Q: What does DFT-LDA give for MgRhZnGa intermetallic in F4̄3m, No. 216?
A: The near-Fermi-level density of states (DOS, window half-width ≈ 0.2 eV) is 0.369 states/eV per atom and the mean Fermi velocity ⟨vF⟩ is 8.303 10⁵ m/s.

Q: What does HISS give for TiNi₂ intermetallic in Cmcm, No. 63 (remark: doubtful: the average over energy may be far from the value at the Fermi level itself, and can even change the other way)?
A: The near-Fermi-level density of states (DOS, window half-width ≈ 0.2 eV) is 0.443 states/eV per atom.

Task: estimate the r²SCAN result for MgZn₂SbS₄ in I4̄2m, No. 121.
Answer: near-Fermi-level density of states (DOS, window half-width ≈ 0.2 eV) 0.744 states/eV per atom

Q: What does WC give for Au (+0.75% [111] uniaxial strain)?
A: The near-Fermi-level density of states (DOS, window half-width ≈ 0.2 eV) is 0.279 states/eV per atom, the mean Fermi velocity ⟨vF⟩ is 13.74 10⁵ m/s, the polarization-averaged intraband plasma energy is 9.010 eV, the intraband plasma energy for polarisation parallel to the basal plane is 9.030 eV, the c-axis Drude plasma frequency is 8.968 eV and the direction-averaged ρλ is 8.463 10⁻¹⁶ Ω m².
Experimentally, unstrained Au (Fm-3m) has a plasma energy of 9 eV, a plasma energy of 8.6 eV (Drude fit to optical data) and a plasma energy of 8.7 eV.

Q: What does WC give for TaCoIr₂ intermetallic in I4̄m2, No. 119?
A: The near-Fermi-level density of states (DOS, window half-width ≈ 0.2 eV) is 0.921 states/eV per atom and the mean Fermi velocity ⟨vF⟩ is 2.667 10⁵ m/s.

Task: estimate the PBEsol+SOC result for Ce2O2Te in P-3m1.
Answer: near-Fermi-level density of states (DOS, window half-width ≈ 0.2 eV) 2.303 states/eV per atom, maximum local spin moment 0.807 μB and magnitude of the largest atomic orbital magnetic moment 0.657 μB

Task: estimate the HSE03 result for MgRh5 in P-62m (+1% biaxial strain in the (0001) plane).
Answer: near-Fermi-level density of states (DOS, window half-width ≈ 0.2 eV) 0.752 states/eV per atom, E_strained − E_unstrained 3.442 meV/atom and mean in-plane stress (negative in compression) 4.019 GPa

Q: What does HSE give for InGaAsSb in P4mm (+1.5% biaxial strain in the (001) plane)?
A: The near-Fermi-level density of states (DOS, window half-width ≈ 0.2 eV) is 0.322 states/eV per atom, the mean Fermi velocity ⟨vF⟩ is 8.958 10⁵ m/s, the E_strained − E_unstrained is 3.545 meV/atom and the mean in-plane stress (negative in compression) is 1.274 GPa.